Crystal & Space group & System & Theory & Result \\
\hline
Ti6NbV7S26 & P-3 & - & r2SCAN meta-GGA & energy relative to the most stable decomposition products 38 meV atom⁻¹; DOS at the Fermi level 0.36 per eV per atom \\
hexagonal NbPtAl(10$\bar{1}$2) & P6$_3$/mmc & - & r2SCAN meta-GGA & surface formation energy 1.81 J/m^2 \\
cubic Y$_4$C$_3$ & I$\bar{4}$3d & - & r2SCANh & volume 17.4 Å^3/atom \\
Sr5Te2S3 & R-3m & compare: mixture & RPBE against the same mixture relaxed again & energy above the competing-phase mixture (RPBE) 38 meV atom⁻¹ \\
orthorhombic CrSCl & Pmmn & - & r2SCAN+rVV10 & elastic shear modulus 29 GPa; Young's modulus 69 GPa \\
rhombohedral ordered CdSe$_{0.5}$S$_{0.5}$ & R$\bar{3}$m & - & HSE06 hybrid DFT & theoretical VBM–CBM gap 0.62 eV \\
cubic Rb$_8$WP$_4$ & Fd$\bar{3}$m & - & r2SCAN+rVV10, with faces that a learned potential relaxed and DFT didn't & E$_f$ (5 nm NP, from slabs relaxed by MLIP, not DFT) -0.324 eV atom⁻¹ \\
triclinic NiV$_3$O$_9$ & P$\bar{1}$ & - & r2SCAN meta-GGA & E$_f$ -2.17 eV atom⁻¹ \\